Computed values

At the r²SCAN+rVV10 level, a wurtzite Al0.67Sc0.33N(0001) film sandwiched between two Mo(110) electrodes under short-circuit boundary conditions (8 cation planes thick, ordered alloy with zigzag chains of the rarer cation, bcc Mo strained to fit the film, single domain, with Y in place of all the outermost cations at its top interface, polarized away from the top interface, at the interface that the polarization points away from) (remark: not checked against measurements; the film reconstructed here) shows a d(outermost film cations–first electrode plane) of 2.88 Å, a buckling Δz of the first electrode plane of 0.48 Å, an electrode Bader charge (half nearest the interface) of 5.94 e/nm², an average Bader charge of the film's outermost N atoms of -1.60 e and a furthest extent of the film's nitrogen beyond its last cation layer towards the electrode of 1.46 Å.
According to r²SCAN+rVV10, a shorted capacitor of wurtzite AlN (0001) between Ti-ended TiN(111) electrodes (8 cation planes thick, rock-salt TiN strained to fit the film, abrupt single-domain model, with 2/3 N added for each outermost cation at its top interface, polarized away from the top interface, at the interface that the polarization points away from) (remark: not checked against measurements; an electrode reconstructed) has a d(outermost film cations–first electrode plane) of 3.66 Å, a buckling Δz of the first electrode plane of 2.68 Å, an electrode Bader charge (half nearest the interface) of 15.39 e/nm², an average Bader charge of the film's outermost N atoms of -1.88 e and a furthest extent of the film's nitrogen beyond its last cation layer towards the electrode of 3.35 Å.
According to r²SCAN+rVV10, a polar Pca2_1 Hf0.5Zr0.5O2(001) slab between the Ti faces of two TiN(111) electrodes shorted together (8 cation planes thick, ordered alloy, rock-salt TiN strained to fit the film, abrupt single-domain model, polarization counted from cubic fluorite, with Zr in place of all the outermost cations at its top interface, polarized away from the top interface, at the interface that the polarization points away from) (remark: not checked against measurements; the film became distorted at an interface) has a d(outermost film cations–first electrode plane) of 2.77 Å, a buckling Δz of the first electrode plane of 0.17 Å, an electrode Bader charge (half nearest the interface) of 5.93 e/nm², an average Bader charge of the film's outermost O atoms of -1.42 e and a furthest extent of the film's oxygen beyond its last cation layer towards the electrode of 1.67 Å.
At the r²SCAN+rVV10 level, a shorted capacitor of polar (Pca21) Hf0.5Zr0.5O2 (001) on Ti-ended TiN(111) and under Nb-ended NbN(111) (8 cation planes thick, ordered alloy, rock-salt TiN and rock-salt NbN strained to fit the film, abrupt single-domain model, polarization counted from cubic fluorite, polarized toward the top interface, at the interface that the polarization points away from) (remark: not checked against measurements; an electrode reconstructed) shows a d(outermost film cations–first electrode plane) of 2.77 Å, a buckling Δz of the first electrode plane of 0.16 Å, an electrode Bader charge (half nearest the interface) of 6.03 e/nm², an average Bader charge of the film's outermost O atoms of -1.40 e and a furthest extent of the film's oxygen beyond its last cation layer towards the electrode of 1.67 Å.